First-principles data

PBE0-D3(BJ)//ωB97X-D3(BJ) gives the gas-phase dissociative ionization e⁻ + CoF(iPr-amd) → Co(iPr-amd) + F⁺ + 2 e⁻ (iPr-amd: N,N'-diisopropylacetamidinato) (remark: not checked against measurements) a 0 K thermochemical limit for the reaction of 23.01 eV.
ωB97M-V//ωB97X-D3(BJ) predicts that the gas-phase ion-pair formation e⁻ + Ru(acac)2(cod) → Ru(acac)2⁻ + cod⁺ + e⁻ (acac: acetylacetonato, cod: 1,5-cyclooctadiene) (remark: not checked against measurements) has a 0 K thermochemical limit for the reaction of 9.82 eV.
B2GP-PLYP-D3(BJ)//ωB97X-D3(BJ) gives the gas-phase dissociative ionization e⁻ + Ru(CO)2(tBu-dad) → Ru(CO)(tBu-dad) + CO⁺ + 2 e⁻ (tBu-dad: 1,4-di-tert-butyl-1,4-diazabutadiene) (remark: not checked against measurements; a ground state's spin is unsure) a 0 K thermochemical limit for the reaction of 15.67 eV.
ωB97M-V//ωB97X-D3(BJ) predicts that the gas-phase dissociative ionization e⁻ + MnEt(CO)4 → MnEt(CO)3 + CO⁺ + 2 e⁻ (remark: not checked against measurements) has a 0 K thermochemical limit for the reaction of 15.56 eV.
CCSD(T)//ωB97X-D3(BJ) gives the gas-phase dissociative electron attachment e⁻ + Mo(NCMe)2 → Mo(NCMe)⁻ + MeCN (NCMe: acetonitrile) (remark: not checked against measurements; a ground state's spin is unsure) a 0 K thermochemical limit for the reaction of 1.12 eV.
ωB97M-V//ωB97X-D3(BJ) gives the gas-phase dissociative ionization e⁻ + WCl5(NEt2) → WCl4(NEt2)⁺ + Cl + 2 e⁻ (remark: not checked against measurements) a 0 K thermochemical limit for the reaction of 9.76 eV.
B2GP-PLYP-D3(BJ)//ωB97X-D3(BJ) gives the gas-phase dissociative electron attachment e⁻ + YH(tBu)2 → Y(tBu)2⁻ (rearranged) + H (remark: not checked against measurements) a 0 K thermochemical limit for the reaction of 2.16 eV.
B2GP-PLYP-D3(BJ)//ωB97X-D3(BJ) gives the gas-phase dissociative ionization e⁻ + ZrCl3(hfac) → ZrCl2(hfac) + Cl⁺ + 2 e⁻ (hfac: hexafluoroacetylacetonato) (remark: not checked against measurements) a 0 K thermochemical limit for the reaction of 16.65 eV.
CCSD(T)//ωB97X-D3(BJ) gives the gas-phase ion-pair formation e⁻ + WO2H(OiPr) → WO2(OiPr)⁺ + H⁻ + e⁻ (remark: not checked against measurements; some of this molecule's thresholds have a large triples correction) a 0 K thermochemical limit for the reaction of 11.20 eV.
PBE0-D3(BJ)//ωB97X-D3(BJ) gives the gas-phase ion-pair formation e⁻ + CoCp(CO)(OH2) → Co(CO)(OH2)⁺ + Cp⁻ + e⁻ (remark: not checked against measurements; a ground state's spin is unsure) a 0 K thermochemical limit for the reaction of 7.29 eV.
B2GP-PLYP-D3(BJ)//ωB97X-D3(BJ) predicts that the gas-phase dissociative electron attachment e⁻ + Se(NEtMe)2 → Se(NEtMe)⁻ + NEtMe (remark: not checked against measurements) has a 0 K thermochemical limit for the reaction of 0.34 eV.
B2GP-PLYP-D3(BJ)//ωB97X-D3(BJ) predicts that the gas-phase dissociative ionization e⁻ + Ni(allyl)(hfac) → Ni(hfac)⁺ + allyl + 2 e⁻ (hfac: hexafluoroacetylacetonato) (remark: not checked against measurements) has a 0 K thermochemical limit for the reaction of 11.24 eV.
CCSD(T)//ωB97X-D3(BJ) gives the gas-phase dissociative electron attachment e⁻ + PdCp(OH) → Pd(OH) + Cp⁻ (remark: not checked against measurements; a ground state's spin is unsure) a 0 K thermochemical limit for the reaction of 0.62 eV.
CCSD(T)//ωB97X-D3(BJ) gives the gas-phase dissociative electron attachment e⁻ + MgCp(NCO) → Mg(NCO) + Cp⁻ (remark: not checked against measurements) a 0 K thermochemical limit for the reaction of 1.88 eV.
ωB97M-V//ωB97X-D3(BJ) gives the gas-phase dissociative electron attachment e⁻ + Mg(EtCp)(NH2) → Mg(NH2) + EtCp⁻ (remark: not checked against measurements) a 0 K thermochemical limit for the reaction of 1.89 eV.
r2SCAN-D4//ωB97X-D3(BJ) gives the gas-phase ion-pair formation e⁻ + NiMe2(cod) → NiMe(cod)⁺ + CH3⁻ + e⁻ (cod: 1,5-cyclooctadiene) (remark: not checked against measurements; a ground state's spin is unsure) a 0 K thermochemical limit for the reaction of 8.29 eV.